First-principles data

wurtzite gallium(III) nitride, complex formed by a Fe substitutional on Ga and a vacant N site, charge +1, spin 5/2, about Cs symmetry, nucleus: Ga with 3 N at 1.93 to 1.94 Å, 3.21 Å from the atom with the most spin, mean of 2 alike; HSE06 (remark: the isotropic part lacks core polarization); ⁶⁹Ga principal hyperfine coupling constant (smallest in magnitude) 17.8 MHz; middle principal value of A(⁶⁹Ga) by magnitude 18.2 MHz; ⁶⁹Ga A-tensor eigenvalue of largest magnitude 24.3 MHz
monoclinic gallia, Cu substitutional on Ga, charge +1, spin 3/2, on the Ga site with 6 O at a mean 2.00 Å, about Cs symmetry, nucleus: Ga with 4 O at 1.82 to 1.89 Å, 3.4 Å from the atom with the most spin, mean of 2 alike; HSE06 (remark: the isotropic part lacks core polarization); ⁶⁹Ga principal hyperfine coupling constant (smallest in magnitude) -14.7 MHz; middle principal value of A(⁶⁹Ga) by magnitude -16.1 MHz; ⁶⁹Ga A-tensor eigenvalue of largest magnitude -16.9 MHz
zinc-blende gallium(III) arsenide, vacant As site, charge +2, spin 1/2, about C3v symmetry, nucleus: Ga with 4 As at 2.45 to 2.48 Å, 3.82 Å from the atom with the most spin, mean of 3 alike; HSE06 (remark: this charge is never the stable one; the isotropic part lacks core polarization); ⁶⁹Ga principal hyperfine coupling constant (smallest in magnitude) 17.0 MHz; middle principal value of A(⁶⁹Ga) by magnitude 17.4 MHz; ⁶⁹Ga A-tensor eigenvalue of largest magnitude 22.1 MHz
indium gallium zinc oxide [P2/m], indium–oxygen divacancy, Ga and Zn ordered in rows, charge 0, spin 1/2, on the In site with 6 O at a mean 2.19 Å and the O site with 3 In and 1 Zn at a mean 2.12 Å, about Cs symmetry, nucleus: Ga with 5 O at 1.87 to 2.17 Å, 4.81 Å from the atom with the most spin, mean of 2 alike; HSE06 (remark: the isotropic part lacks core polarization); ⁶⁹Ga principal hyperfine coupling constant (smallest in magnitude) -2.63 MHz; middle principal value of A(⁶⁹Ga) by magnitude -3.23 MHz; ⁶⁹Ga A-tensor eigenvalue of largest magnitude -3.28 MHz
B4 zinc(II) oxide, complex formed by a Ga substitutional on Zn and a vacant Zn site, charge +1, spin 1, about Cs symmetry, nucleus: Ga with 4 O at 1.81 to 1.90 Å, part of the defect, 4.77 Å from the atom with the most spin; HSE06 (remark: the isotropic part lacks core polarization); ⁶⁹Ga principal hyperfine coupling constant (smallest in magnitude) -1.06 MHz; middle principal value of A(⁶⁹Ga) by magnitude -1.46 MHz; ⁶⁹Ga A-tensor eigenvalue of largest magnitude -1.52 MHz
zinc-blende gallium(III) phosphide [F-43m], Ga self-interstitial, charge +2, spin 1/2, about Td symmetry, nucleus: Ga with 4 P at 2.34 to 2.45 Å, 4.86 Å from the atom with the most spin, mean of 4 alike; HSE06 (remark: the isotropic part lacks core polarization); ⁶⁹Ga principal hyperfine coupling constant (smallest in magnitude) 158 MHz; middle principal value of A(⁶⁹Ga) by magnitude 158 MHz; ⁶⁹Ga A-tensor eigenvalue of largest magnitude 211 MHz
4H-carborundum [P6<sub>3</sub>mc], Ga substitutional on Si, 4H polytype, charge 0, spin 1/2, on the hexagonal site of Si, about C1 symmetry, nucleus: Ga with 4 C at 1.98 to 2.06 Å, part of the defect, 2.06 Å from the atom with the most spin; HSE06 (remark: the isotropic part lacks core polarization); ⁶⁹Ga principal hyperfine coupling constant (smallest in magnitude) -77.2 MHz; middle principal value of A(⁶⁹Ga) by magnitude -151 MHz; ⁶⁹Ga A-tensor eigenvalue of largest magnitude -152 MHz
α-aluminium oxide [R-3c], Ga substitutional on Al, charge -1, spin 1/2, about C3 symmetry, nucleus: Ga with 6 O at 2.00 to 2.26 Å, part of the defect and with the most spin; HSE06 (remark: this charge is never the stable one; the isotropic part lacks core polarization); ⁶⁹Ga principal hyperfine coupling constant (smallest in magnitude) 9062 MHz; middle principal value of A(⁶⁹Ga) by magnitude 9062 MHz; ⁶⁹Ga A-tensor eigenvalue of largest magnitude 9075 MHz